Simulation summary

formula  case  functional  remark  result
silicon incorporated on the aluminum sublattice at the Σ5 (310) symmetric tilt grain boundary about [001] in CsCl-type RuAl  1.18 solute atoms/nm²  r2SCAN + Landauer transport  this method missed its lab check on pure metals' clean boundaries; may not be converged  excess specific resistance relative to the clean boundary 0.080 fΩ m²; RA 2.47 fΩ m²; mean reflection coefficient for electrons 76.3 %; area-normalized Landauer conductance 0.3093 ×10¹⁵ S/m²
interstitial S at the asymmetric 52.2° grain boundary (3 -4 0)/(2 -11 10) (Σ75) in fcc Cu  site ranked 3 of 62 from the most stable by a learned potential, 1.04 solute atoms per nm²  r2SCAN + Landauer transport  this method missed its lab check on pure metals' clean boundaries  excess specific resistance relative to the clean boundary 0.1 fΩ m²; RA 0.296 fΩ m²; mean reflection coefficient for electrons 25.7 %; area-normalized Landauer conductance 0.8678 ×10¹⁵ S/m²
molybdenum on the Ni sublattice at the Σ3 (112)[11̄0] symmetric tilt grain boundary in NiAl with the CsCl structure  4.98 solute atoms/nm²  r2SCAN + Landauer transport  this method missed its lab check on pure metals' clean boundaries; may not be converged  excess specific resistance relative to the clean boundary 0.819 fΩ m²; RA 1.11 fΩ m²; mean reflection coefficient for electrons 53.7 %; area-normalized Landauer conductance 0.4843 ×10¹⁵ S/m²
Ru-doped Σ5 (210)[001] symmetric tilt grain boundary in fcc Rh  on Rh sites, solute coverage 3.1 atoms/nm²  LAK + Landauer transport  the same calculation in r2SCAN missed its lab check on pure metals' clean boundaries; may not be converged  excess specific resistance relative to the clean boundary 0.069 fΩ m²; RA 0.370 fΩ m²; mean reflection coefficient for electrons 46.8 %; area-normalized Landauer conductance 1.262 ×10¹⁵ S/m²
interstitial C at the asymmetric 52.2° grain boundary (3 -4 0)/(2 -11 10) (Σ75) in bcc Mo  site ranked 42 of 140 from the most stable by a learned potential, 0.67 solute atoms per nm²  r2SCAN + Landauer transport  this method missed its lab check on pure metals' clean boundaries  excess specific resistance relative to the clean boundary 0.030 fΩ m²; RA 0.975 fΩ m²; R̄ (incident from (3 4̄ 0) grain) 53.8 %; R̄ (incident from (2 1̄1 10) grain) 53.1 %; area-normalized Landauer conductance 0.5482 ×10¹⁵ S/m²
C replacing Si at a (110) twin boundary in NiSi (MnP-type)  2.94 solute atoms/nm²  r2SCAN + Landauer transport  this method missed its lab check on pure metals' clean boundaries  excess specific resistance relative to the clean boundary 0.77 fΩ m²; RA 1.94 fΩ m²; mean reflection coefficient for electrons 54.0 %; area-normalized Landauer conductance 0.2785 ×10¹⁵ S/m²
Cu substituting for Al at the (211) twin boundary in θ-CuAl2  2.71 solute atoms/nm²  r2SCAN + Landauer transport  this method missed its lab check on pure metals' clean boundaries; may include another fault beside the boundary; may not be converged  excess specific resistance relative to the clean boundary 0.178 fΩ m²; RA 1.09 fΩ m²; mean reflection coefficient for electrons 51.0 %; area-normalized Landauer conductance 0.4667 ×10¹⁵ S/m²
W solute at the (202̄1)[12̄10] STGB in hcp Ru  on Ru sites, solute coverage 4.18 atoms/nm²  r2SCAN + Landauer transport  this method missed its lab check on pure metals' clean boundaries; may not be converged  excess specific resistance relative to the clean boundary 0.091 fΩ m²; RA 0.557 fΩ m²; mean reflection coefficient for electrons 45.6 %; area-normalized Landauer conductance 0.8176 ×10¹⁵ S/m²
Zn occupying Mo sites at a symmetric tilt boundary in C11b MoSi₂ (boundary plane (112), tilt axis [11̄0])  4.89 solute atoms/nm²  PBEsol + Landauer transport  the same calculation in r2SCAN missed its lab check on pure metals' clean boundaries; the solute changed the boundary's structure; the functionals differ widely on the added resistance; may not be converged; sensitive to the cell, as the crystal has few channels  excess specific resistance relative to the clean boundary -5.5 fΩ m²; RA 8.19 fΩ m²; mean reflection coefficient for electrons 54.2 %; area-normalized Landauer conductance 0.06618 ×10¹⁵ S/m²
interstitial N at the (113) twin boundary of C54-TiSi₂  areal solute density 1.4 atoms/nm², lattice parameters ordered a < b < c  PBEsol + Landauer transport  the same calculation in r2SCAN missed its lab check on pure metals' clean boundaries; may not be converged  excess specific resistance relative to the clean boundary 0.2 fΩ m²; RA 1.86 fΩ m²; mean reflection coefficient for electrons 52.7 %; area-normalized Landauer conductance 0.2839 ×10¹⁵ S/m²
Ti-doped Σ5 (210)[001] symmetric tilt grain boundary in fcc Ir  on Ir sites, solute coverage 3.03 atoms/nm²  LAK + Landauer transport  the same calculation in r2SCAN missed its lab check on pure metals' clean boundaries; may not be converged  excess specific resistance relative to the clean boundary 0.234 fΩ m²; RA 0.719 fΩ m²; mean reflection coefficient for electrons 59.2 %; area-normalized Landauer conductance 0.8234 ×10¹⁵ S/m²
interstitial C at the Σ11 (113)[1-10] symmetric tilt grain boundary in fluorite CoSi2  2.13 solute atoms/nm²  PBEsol + Landauer transport  the same calculation in r2SCAN missed its lab check on pure metals' clean boundaries; may not be converged  excess specific resistance relative to the clean boundary 0.45 fΩ m²; RA 2.32 fΩ m²; mean reflection coefficient for electrons 65.3 %; area-normalized Landauer conductance 0.2812 ×10¹⁵ S/m²
P substituting for Al at the Σ11 (113)[1-10] symmetric tilt grain boundary in L12 Al3Sc  1.81 solute atoms/nm²  r2SCAN + Landauer transport  this method missed its lab check on pure metals' clean boundaries; may not be converged  excess specific resistance relative to the clean boundary -0.040 fΩ m²; RA 1.69 fΩ m²; mean reflection coefficient for electrons 49.3 %; area-normalized Landauer conductance 0.2908 ×10¹⁵ S/m²